Computed values

| Compound | Symmetry | System | Method | Remark | Interaction energy of the pair (negative for attraction) [eV] |
|---|---|---|---|---|---|
| Cr15Sb | I41/amd, #141 | well-separated dopants | HSE06 | doubtful: it includes the strain energy of another functional's geometry | 0.428 |
| Fe8NiGa3 | C2, #5 | well-separated dopants | SevenNet-l3i5 (machine-learned potential) | doubtful: the cells may differ in a second way, such as a distortion that only some of them made, so their differences needn't come from the stated change | 0.015 |
| W2Mo2Si6GeC9 | Cm, #8 | well-separated dopants | r2SCAN+SOC | doubtful: it includes the strain energy of another functional's geometry | -0.229 |
| Cu4Hg2Sn2Te7I | P1, #1 | middle impurity pair | SevenNet-0 (machine-learned potential) | doubtful | 0.020 |
| Be6Nb8V | P1, #1 | close dopant pair | HISS | doubtful: it includes the strain energy of another functional's geometry | 0.357 |
| HfW2MoSi7As | Amm2, #38 | middle impurity pair | HSE06 | doubtful: it includes the strain energy of another functional's geometry | 0.067 |
| YTa7Se4 | C2/m, #12 | close dopant pair | LDA | doubtful: it includes the strain energy of another functional's geometry | -0.201 |
| Mg2Ac4Ni2O11N | Pm, #6 | well-separated dopants | BEEF-vdW | doubtful: it includes the strain energy of another functional's geometry | -0.128 |